Q: What does MS2 give for In5Al2P4As3 (R3m)?
A: The computed energy band gap is 0.89 eV.

Q: What does DFT-LDA give for Al2 In1 P3 (Imm2, orthorhombic) (P = 4 GPa)?
A: The computed energy band gap is 1.34 eV.

Q: What does DFT (PBEsol) give for B1 TaC (-1% (110) biaxial strain)?
A: The computed energy band gap is 0.00 eV.

Task: estimate the DD-PBE0 result for Ba1 O2 (C2/m, monoclinic).
Answer: computed energy band gap 4.89 eV